{"formula": "monoclinic HfPtS₂Se₂", "sg": "Cm", "case": "with the lattice vectors of HfSnS₂Se₂", "xc": "hybrid DFT (HSE06)", "calculated band gap E_g [eV]": 1.07}
{"formula": "trigonal Sn₅ZnSe₃Te₃", "sg": "P3m1", "xc": "hybrid DFT (HSE06)", "calculated band gap E_g [eV]": 0.00}